DFT results

a-In–Ga–Zn–O with cation ratio In:Ga:Zn = 1:1:2, H on metal at an O vacancy holding one H (charge -1; with two electrons trapped on metals)
functional: r2SCAN
remark: such values missed their lab check, which had only other elements; a learned potential made the glass; most sites may ionize in a larger cell; some sites include a lasting rearrangement of the glass; most sites are probably less stable than at charge +1
unsigned quadrupolar coupling C_Q of the ²H nucleus, average of 29 sites: 0.062 MHz
min abs(C_Q) for ²H over 29 sites: 0.031 MHz
²H quadrupole coupling e²qQ/h (C_Q), largest magnitude among 29 sites: 0.098 MHz
1σ width of the distribution of ²H quadrupolar coupling (C_Q) magnitudes over 29 sites: 0.018 MHz
²H quadrupole coupling constant magnitude C_Q averaged over the 8 sites where the ²H bonds to 1 Ga and 1 Zn: 0.076 MHz
²H quadrupole coupling constant magnitude C_Q averaged over the 5 sites where the ²H bonds to 1 In and 1 Zn: 0.063 MHz

a shorted capacitor of polar (Pca21) Hf0.5Zr0.5O2 (001) between W(110) electrodes, 8 cation planes thick, ordered alloy, bcc W strained to fit the film, abrupt single-domain model, polarization counted from cubic fluorite, with Mo in place of all the outermost cations and 1 O added for each outermost cation at its top interface, at the top electrode
functional: TASK on r²SCAN+rVV10 geometries
remark: the same calculation in r2SCAN+rVV10 missed its lab check; sensitive to spin; includes any change in the interface's bonding
n-type SBH difference between polarization states (away from minus toward the electrode): -0.02 eV